Calculated properties

The etch step Br2(g) → Br (on its neighbour Si) + Br (on the site's own Si), with the surface's Si-Si parted (the first reaction of Br2 near the Si-Si back bond of (*Si)2(*SiH)SiH) on Si(100)-(2×1) slab fully H-capped at the dimers, one H per dimer atom (1.18 nm² supercell) was studied in rev-vdW-DF2//r2SCAN+rVV10 (remark: not checked against measurements), where its adsorption energy before reaction (negative if bound) equals -0.39 eV and its reaction energy (from the separated reactants to the product) equals -2.44 eV.
Within HSE06-D3(BJ)//r2SCAN+rVV10, the reaction O-AlMe(OiPr)* + H2O → O-Al(OH)(OiPr)* + CH4 (co-reactant's ligand exchange; following O-H* + AlMe2(OiPr) → O-AlMe(OiPr)* + CH4; the grafted Al is bonded to one O and one OH of the surface) on α-cristobalite SiO2(101) with 4.9 single silanols per nm² (1.63 nm² cell) (remark: not checked against measurements) is found to have an adsorption energy before reaction (negative if bound) of -0.89 eV, a reaction energy (from the separated reactants to the separated products) of -1.37 eV, a reaction energy (from the separated reactants to the adsorbed products, before desorption) of -1.54 eV and a desorption energy of the gaseous product of 0.17 eV.